Calculated properties

According to transition-state theory on optB88-vdW//r2SCAN+rVV10, the reaction HfCp2Cl2 → C10H9Cl2Hf* + H* (by C-H scission; HfCp2Cl2 = dichlorobis(cyclopentadienyl)hafnium) at a full inhibitor layer of acetic acid (bound by AcOH → C2H3O2* + ½ H2; 7.4 per nm²), less one molecule per cell, on W (110), bare (10 Pa gas pressure, 1.48 nm² cell) (remark: not checked against measurements; from a constrained structure, not a true saddle; the final products' energy is unknown; with estimated vibrations) has a log10 of net reaction events per site per second at 150 °C, disregarding competing reactions of -47.8, a log10 of net reaction events per site per second at 250 °C, disregarding competing reactions of -39.0 and a log10 of net reaction events per site per second at 350 °C, disregarding competing reactions of -33.0.
At the transition-state theory on r2SCAN+rVV10 level, the reaction PH3 → PH2* + H* (with the H going to the surface's O) on amorphous HfO2 surface bearing 6.7 OH groups per nm² (10 Pa gas pressure, 1.19 nm² cell) (remark: this method missed its lab check on sticking probabilities; one patch of a glass that a learned potential made; other bonds change too; the product can fall back, so it assumes a further step that takes 1 s) shows a log10 of net reaction events per site per second at 150 °C, disregarding competing reactions of -13.1, a log10 of net reaction events per site per second at 250 °C, disregarding competing reactions of -12.9, a log10 of net reaction events per site per second at 350 °C, disregarding competing reactions of -12.7 and a log10 of net reaction events per site per second at 450 °C, disregarding competing reactions of -12.6.
At the transition-state theory on optB88-vdW//r2SCAN+rVV10 level, the reaction O-H* + Si2Cl6 → O-Si(SiCl3)Cl2* + HCl at a full inhibitor layer of (dimethylamino)trimethylsilane (bound by SiMe3(NMe2) + H* → SiC3H9* + C2H7N; 2.8 per nm²), less one molecule per cell, on amorphous SiO2 surface bearing 4.1 OH groups per nm² (10 Pa gas pressure, 1.45 nm² cell) (remark: not checked against measurements; one patch of a glass that a learned potential made; the slab has a lower form; with estimated vibrations) shows a log10 of net reaction events per site per second at 250 °C, disregarding competing reactions of -6.0, a log10 of net reaction events per site per second at 400 °C, disregarding competing reactions of -4.9 and a log10 of net reaction events per site per second at 550 °C, disregarding competing reactions of -4.3.
According to transition-state theory on r2SCAN+rVV10, the reaction Ru(EtCp)2 → C14H17Ru* + H* (by C-H scission; Ru(EtCp)2 = bis(ethylcyclopentadienyl)ruthenium) at a full inhibitor layer of butanethiol (bound by BuSH → C4H9S* + ½ H2; 5.7 per nm²), less one molecule per cell, on Ru (0001), bare (10 Pa gas pressure, 1.57 nm² cell) (remark: not checked against measurements; an unconfirmed saddle; assumes that the H is carried off; with estimated vibrations) has a log10 of net reaction events per site per second at 150 °C, disregarding competing reactions of -2.2, a log10 of net reaction events per site per second at 250 °C, disregarding competing reactions of -2.1 and a log10 of net reaction events per site per second at 350 °C, disregarding competing reactions of -2.0.
According to transition-state theory on ωB97M-V//r2SCAN+rVV10, the reaction C5H9O2* + H2 → tBuCOOH + H* at a full inhibitor layer of pivalic acid (bound by tBuCOOH + OH* → C5H9O2* + H2O; 3.6 per nm²) on amorphous Al2O3 with 7.2 OH per nm² (1.11 nm² cell, gas at 10 Pa) (remark: r2SCAN+rVV10 missed its lab check on layers' densities and losses; a higher saddle may lie on the way; one patch of a glass that a learned potential made; the loss may only thin the layer; the slab has a lower form) has a log10 of net reaction events per site per second at 150 °C, disregarding competing reactions of -18.4, a log10 of net reaction events per site per second at 250 °C, disregarding competing reactions of -13.3, a log10 of net reaction events per site per second at 350 °C, disregarding competing reactions of -9.9 and a log10 of net reaction events per site per second at 450 °C, disregarding competing reactions of -7.5.
At the transition-state theory on rev-vdW-DF2//r2SCAN+rVV10 level, the reaction RuO4 → RuO4* (in which the surface's Si-N bond parts) at a full inhibitor layer of acetylacetone (enol) (bound by Hacac + NH2* → C5H7O2* + NH3; 3.4 per nm²), less one molecule per cell, on amorphous Si3N4 with 4.3 NH2 and 4.3 NH per 100 Å² of surface (10 Pa gas pressure, 1.16 nm² cell) (remark: not checked against measurements; from a constrained structure, not a true saddle; its edge-sharing tetrahedra may be unusually reactive; one patch of a glass that a learned potential made; other bonds change too; the final products' energy is unknown; the slab has a lower form; with estimated vibrations) shows a log10 of net reaction events per site per second at 150 °C, disregarding competing reactions of -46.1, a log10 of net reaction events per site per second at 250 °C, disregarding competing reactions of -37.1 and a log10 of net reaction events per site per second at 350 °C, disregarding competing reactions of -31.0.